Computed values

Crystal, Symmetry, Case, Theory, Remark, Result
bulk LaF3, P-3c1, etch reaction LaF3(s) + 2 Hacnac(g) → LaF(acnac)2(g) + 2 HF(g) (acnac = 4-iminopent-2-en-2-olate), rev-vdW-DF2//r²SCAN+rVV10, only r2SCAN+rVV10 has a lab check's verdict, overall reaction energy per atom removed 4.22 eV
clean anatase TiO2(101) surface, -, "ordered monolayer of C6H6O (R-OH → RO* + H*, R = phenyl, H* on a surface anion), 5.17 molecules/nm², 2 per cell", optB88-vdW on rev-vdW-DF2 geometries, this kind of calculation missed its lab check; such changes were mostly too negative, "change in work function on coating (the step in the vacuum level, with no band bending) -1.68 eV"
aminated m-HfO2(001) carrying 3.8 μ2-NH2 and 3.8 μ2-OH per nm², -, "band of the O-H stretch of hydrogen-bonded OH bonded to two Hf (the higher in wavenumber of 2 such; one mode per cell) at the reacting site after the step N-H* + MoO2Cl2 → N-MoO2Cl* + HCl, A_cell = 1.1 nm²", rev-vdW-DF2, not checked against measurements; the product may have lower forms, "infrared intensity (per cell, field normal to the surface) 0.6 km/mol"
HfZrO4, "Pc, No. 7", "Au_Hf center, total magnetic moment 0 μB for q = -3 and 1 μB for q = -4", DD-r²SCAN, it has rearranged away from the named sites; one charge is never the lowest (negative U); such values missed their lab check, "relaxation energy (charge -3, from the geometry of charge -4) 1.57 eV; Huang Rhys factor (charge -3, from the geometry of charge -4) 95; effective phonon energy (charge -3, along the -3/-4 configuration coordinate) 14 meV; effective phonon energy (charge -4, along the -3/-4 configuration coordinate) 18 meV"
amorphous InGaZnO4 quenched at 270 K/ps, -, metal with a share of the trapped electrons at an O vacancy holding one H (charge -1; with two electrons trapped on metals), LAK ΔSCF on r²SCAN geometries, "not checked against measurements; a learned potential made the glass; without the cell's charged background, about 0.2 eV higher per unit of positive charge; most sites may ionize in a larger cell; most sites include a lasting rearrangement of the glass; most sites are probably less stable than at charge +1", "core-level Zn 2p binding-energy shift (relative to its element's mean in the defect-free film, mean over 11 sites where that is Zn) -0.09 eV; core-level Zn 2p binding-energy shift (relative to its element's mean in the defect-free film, lowest of 11 sites where that is Zn) -1.23 eV; core-level Zn 2p binding-energy shift (relative to its element's mean in the defect-free film, highest of 11 sites where that is Zn) 0.51 eV"
subsurface interstitial Si under the Pd(111) surface, -, "1.7 Si atoms/nm², most stable site 2.15 to 4.3 Å deep", BEEF-vdW on rescaled rev-vdW-DF2 geometries, "the same calculation in rev-vdW-DF2 missed its lab check on pure metals; metastable, as a structure with a displaced host atom lies lower", "absorption energy (Si taken from solid Si, negative if exothermic) -1.02 eV; energy relative to Si on the surface 0.09 eV"
"OH-terminated α-cristobalite SiO2(101), 4.9 single SiOH/nm²", -, "reaction O-Ni(C5H5)* + H2S → O-Ni(SH)* + CpH (co-reactant's ligand exchange; following O-H* + NiCp2 → O-Ni(C5H5)* + CpH; the grafted Ni is bonded to one O of the surface), lateral cell area of 1.63 nm²", transition-state theory on HSE06-D3(BJ)//r²SCAN+rVV10, r2SCAN+rVV10 missed its lab check on barriers; a spin crossing wasn't calculated; its electronic state is in doubt, "log10 of the rate constant of crossing the barrier in s⁻¹ (from the adsorbed state, 100 °C) -5.5; log10 of the rate constant of crossing the barrier in s⁻¹ (from the adsorbed state, 200 °C) -1.7; log10 of the rate constant of crossing the barrier in s⁻¹ (from the adsorbed state, 300 °C) 0.8; log10 of the rate constant of crossing the barrier in s⁻¹ (from the adsorbed state, 400 °C) 2.5"
"1H-WSe2 monolayer, free-standing, with two side-by-side Se vacancies in the upper Se plane and one Cs atom", -, -, HSE06+rVV10 on r²SCAN+rVV10 geometries, the same calculation in r2SCAN+rVV10 missed its lab check, "binding energy (at its deepest site, against the free atom, positive if bound) 2.77 eV; energy relative to the free atom (at the transition state for passing through) 6.83 eV; energy relative to an adatom on the pristine sheet (at its deepest site) -1.35 eV; energy relative to an adatom on the pristine sheet (at the transition state for passing through) 8.24 eV"
amorphous In-Zn oxide (In:Zn = 1:3), -, "O atom (of a hydroxyl; neighbours Zn at 2.04 Å (which has 4 O), Zn at 2.07 Å (4 O), In at 2.31 Å (6 O); H at 1.005 Å; 1.01 Å from the defect) at interstitial H (charge +1; as a hydroxyl; nearest metals Zn at 2.2 Å, Zn at 2.5 Å, In at 2.7 Å, In at 2.8 Å and Zn at 2.8 Å)", r²SCAN with half a core hole, such values missed their lab check; a learned potential made the glass, shift of the onset of the O K-edge absorption (relative to the same atom without the defect) 1.65 eV; shift of the centroid of the O K-edge absorption (relative to the same atom without the defect) 1.21 eV
O vacancy near the interface of ZrO2/SiO2 on the (001) surface of Si, -, "0.4 Å into amorphous SiO2 from interface 3 (second SiO2/ZrO2 interface), site bonded to 1 Si and 2 Zr", HSE06, one site in one model; one charge is only metastable; this method missed its lab check; includes rebonding, mass-weighted displacement ΔQ between the charge states (+2/0) 10.5 amu^½ Å
Al2O3 on InP(001) (In-term.), -, O atom (bonded to 2 Al at 1.80 to 1.81 Å and 1 In at 2.25 Å; 2.3 Å from the defect's centre; 1.1 Å into the amorphous Al2O3 from the interface) at an In dangling bond (backed by two P and one O) (charge +1; 0.6 Å into the InP from the interface) in a stack, HSE06, one small model of the interface; the defect has rebonded away from its first site, intrinsic-atomic-orbital (IAO) charge of O (ground state) -0.87 e
nitrided SiO2 layer on (11-20)-oriented 4H-SiC, -, Si atom (bonded to 4 C at 1.85 to 1.96 Å; 3.0 Å from the defect's centre; 5.3 Å into the 4H-SiC from the other interface) at interstitial H (charge +1; 7.3 Å into the 4H-SiC from the interface) in a stack, PBEsol ΔSCF on HSE06 geometries, atoms' shifts narrowly missed their lab check; one small model of the interface; the frozen core made Si's shifts 12% too large in test molecules, core-level Si 2p binding-energy shift (relative to the mean line inside the 4H-SiC without the defect) 0.85 eV; initial-state part of the Si 2p shift (relative to the mean line inside the 4H-SiC without the defect) 0.85 eV; final-state (screening) part of the Si 2p shift (relative to the mean line inside the 4H-SiC without the defect) 0.00 eV
the aqueous cleavage of the Al-N bond of AlF2(H2O)-NHAl(OH)2(H2O) (a cluster model of AlN) by H3PO4, -, "3 further explicit waters, etchant at 1 mol/L, a path on which the metal first binds the new group", ωB97M-V/C-PCM//B3LYP-D4, "this method missed its lab check; includes the metal's uptake of water; the metal may hold too few waters; forms with a further bridge, which can be much lower, were left out", "Gibbs energy of the reactant complex relative to the separated reactants (25 °C) -20.4 kJ/mol; Gibbs energy of the first transition state relative to the separated reactants (Al-O forms, 25 °C) -16.2 kJ/mol; Gibbs energy of the intermediate relative to the separated reactants (with the bond whole and a new group other than water on the metal, 25 °C) -57.8 kJ/mol; Gibbs energy of the product complex relative to the separated reactants (25 °C) -119.1 kJ/mol"
reaction NiCp(NO)* → Ni(cyclo[CCHCHCHCH])(NO)* + H* on Ni/Si-terminated NiSi(111) precovered with 5.2 CH3 per nm², -, lateral cell area: 1.16 nm², harmonic transition-state theory on rev-vdW-DF2, "this method missed its lab check on clean surfaces' barriers; the barrier may be too high, as the path starts above the reactants' lowest state; the layer rearranges into a higher form than its reference, and a lower one may exist; may be too fast, as any rise to the separated fragments isn't counted", "log10 of the reaction probability per collision from the gas (300 °C, if the layer doesn't block it) -13.5"
SiH(CH3)3 adsorbed on Mo(110) with a precoverage of 4.5 N(CH3)2 nm⁻², -, lateral cell area: 1.12 nm², rev-vdW-DF2, -, net Bader charge on the adsorbate -0.01 e; work function change on adsorption 0.14 eV; highest harmonic wavenumber of the adsorbate 3015 cm-1
a-In-Zn-O (cation ratio In:Zn = 1:1), -, "Zn atom (bonded to 4 O; 3.87 Å from the defect) at an O vacancy (charge 0; the missing O was bonded to 4 In; nearest metals In at 1.4 Å, In at 2.0 Å, In at 2.4 Å, In at 2.5 Å and Zn at 3.3 Å)", LAK on r²SCAN geometries, such values missed their lab check; a learned potential made the glass, quadrupole coupling C_Q of ⁶⁷Zn 20.6 MHz
Br_Si defect 5.0 Å beneath the Si/Ti-terminated (210) surface of TiSi, -, cell axes ordered b < c < a, rev-vdW-DF2, -, height of Br above the clean surface's top atoms -5.06 Å; displacement of Br from the lattice site 0.48 Å; distance from Br to the nearest Ti 2.34 Å; distance from Br to the nearest Si 2.83 Å; Bader charge of Br -0.87 e; largest displacement of a host atom 0.27 Å
Ge4Se3S, "P-1, No. 2", "Sc_Ge center, ordered alloy, 2i site, 1 S + 2 Se nearest neighbours at a mean 2.53 Å, under the growth conditions most favourable to the defect, Δμ_Sc = -4.65 eV, Δμ_Ge = 0 eV", r²SCAN+rVV10 with HSE06 band edges, not checked against measurements, formation energy with Fermi level at valence band top (charge +1) 1.00 eV; formation energy with Fermi level in mid gap 1.73 eV
CH2CH2OH adsorbed on Ru(0001) precovered with 1.3 dmbd per nm², -, "1.59 nm² cell, dmbd: 2,3-dimethylbutadiene", optB88-vdW//rev-vdW-DF2, the same calculation in rev-vdW-DF2 missed its lab check on clean surfaces, "formation energy (against CH4(g), H2O(g) and H2(g)) 1.35 eV"
amorphous In2O3 (a-In2O3), -, "In atom (bonded to 6 O at 2.14 to 2.27 Å), sample 7, generated by quenching, no defect introduced", HSE06 on r²SCAN geometries, "such values missed their lab check, which had only other elements; a learned potential made the glass", quadrupole coupling C_Q of ¹¹⁵In 128 MHz
reactant complex of the gas-phase abstraction Ru(cymene)(chd) + CH3 → Ru(cyclo[C(CH(CH2)(CH3))CHCHC(CH3)CHCH])(chd) + CH4, -, "doublet; chd: 1,3-cyclohexadiene, cymene: p-cymene", ωB97X-D3(BJ), -, C-H distance (bond that the reaction breaks) 1.10 Å; C-H Mayer bond order (bond that the reaction breaks) 0.96; C-H distance (bond that the reaction forms) 3.82 Å; C-H Mayer bond order (bond that the reaction forms) 0.00
bare Au(111), -, "Cl atom (bonded to 3 Au of the surface) of the adsorbed product of the step TiCl4 → TiCl3* + Cl*, coverage 0.86 per nm²", RPBE ΔSCF on r²SCAN+rVV10 geometries, not checked against measurements; the real surface's full reconstruction is left out; the product may have lower forms, "core-level Cl 2p3/2 binding-energy shift (relative to Cl bonded to Ti in gaseous TiCl4, after adding the adsorbate-free surface's work function) -3.43 eV"
a-In-Ga-O (cation ratio In:Ga = 2:1), -, "In atom (bonded to 6 O; 3.73 Å from the defect) at an O vacancy holding one H (charge +1; as H on metal; the missing O was bonded to 4 In; nearest metals In at 2.0 Å, In at 2.3 Å, In at 2.4 Å, In at 2.5 Å and In at 3.3 Å)", r²SCAN, "not checked against measurements; a learned potential made the glass; includes a lasting rearrangement of the glass; without the cell's charged background, about 0.2 eV higher per unit of positive charge; with the core hole its sign may differ", initial-state In 1s binding-energy shift (relative to its element's mean in the defect-free film) -0.34 eV; initial-state In 1s binding-energy shift (relative to the same atom without the defect) -0.39 eV
vapor-phase conversion of SiH2I2 and SiH(CH3)3 into SiH3I and SiI(CH3)3 by exchange of ligands, -, -, PW6B95-D3(BJ)//ωB97X-D3(BJ), "not checked against measurements; part of the path wasn't followed, so the barrier may be higher", "activation enthalpy at 298 K (from separated reactants, singlet path) 124.3 kJ/mol"
gaseous Te(NH2)(NEt2), -, name: amido(diethylamido)tellurium, ωB97X-D3(BJ), -, shortest Te-N distance (center to ligand) 1.996 Å; longest Te-N distance (center to ligand) 2.005 Å; N-Te-N angle 106 degrees
"polar orthorhombic (Pca2_1) Hf0.5Zr0.5O2, Al on 6.25% of cation sites, Ti on 3.12% of cation sites, compensating O vacancies on 1.56% of O sites", -, "σ = 0, single SQS configuration, Zr15Hf14Al2TiO63", r²SCAN, not checked against measurements, mean optical permittivity 4.81
pristine AlN (10-10) facet, -, "intact adsorbed Ru(EtCp)2, at a coverage of 0.59/nm²", r²SCAN on r²SCAN+rVV10 geometries, "partly dissociated, with a bond stretched by over 18%", shift of the vacuum level by the adsorbate (relative to the adsorbate-free surface) -0.61 eV
beta-Ga2O3, -, "Hg_Ga center, charge +1, spin 1, on the Ga site with 6 O at a mean 2.00 Å, about Cs symmetry, nucleus: O with 3 Ga at 1.89 to 2.08 Å and 1 Hg at 2.20 Å, 2.2 Å from the atom with the most spin, mean of 2 alike", DD-PBE0 on HSE06 geometries, -, isotropic ¹⁷O hyperfine coupling a -21.9 MHz; axial ¹⁷O hyperfine coupling b (A∥ = a + 2b) -16.7 MHz; quadrupole coupling eQVzz/h of ¹⁷O -3.09 MHz; net spin on the atom (in its Voronoi cell) 0.189 electrons
interstitial O2 in amorphous In-Zn-O (In:Zn = 1:2), -, "average over void-adjacent sites, EF = EC, referenced to gas-phase O2", DD-PBE0, "a learned potential made the glass; not checked against measurements, and a related check on crystals missed; without dispersion", formation energy (charge 0) 1.52 eV
"O vacancy with 2 neighboring O replaced by 2 N, near the a-HfO2/a-Al2O3 interface", -, "z = 0.1 Å into amorphous Al2O3, with z = 0 at interface 1", HSE06, one site in one model, net spin moment (charge state +4) 0.00 μB
4H-SiC, -, "Sc_Si-Sc_Si, 4H structure, complex on a Si k-site and a second Si k-site, net charge -1, spin state S = 1/2, approximate point group C1", r²SCAN on HSE06 geometries, -, net spin on all the C atoms 0.86 electrons; net spin on all the Sc atoms 0.13 electrons; net spin on all the Si atoms 0.02 electrons
amorphous 10:1:1 indium-gallium-zinc oxide, -, "O atom (bonded to 3 In and 1 Zn; 2.88 Å from the defect) at an O vacancy with one H 2.5 Å away (charge -1; as H on metal; the missing O was bonded to 3 In and 1 Ga; the metals nearest to the vacant site are Ga at 1.6 Å, In at 2.1 Å, In at 2.2 Å, In at 2.4 Å and In at 3.6 Å)", r²SCAN, "not checked against measurements; a learned potential made the glass; the structure isn't a minimum in HSE06; metals trap two of the electrons, and in HSE06 such forms are almost never as stable as charge +1; without the cell's charged background, about 0.2 eV higher per unit of positive charge; with the core hole its sign may differ", initial-state O 1s binding-energy shift (relative to its element's mean in the defect-free film) 0.42 eV; initial-state O 1s binding-energy shift (relative to the same atom without the defect) -0.05 eV